| Formula | Space group | Method | Electron effective mass m* [m0] |
|---|---|---|---|
| Cd4ZnS5 | R3m | vdW-DF2 | 0.13 |